Simulation summary

With PBE+D3(BJ), we obtain for HgS₄Zn₃(112̄0) in #156 (slab thickness = 9.6 Å) (remark: doubtful: it includes the strain energy of another functional's geometry) a surface energy γ of 0.49 J m⁻².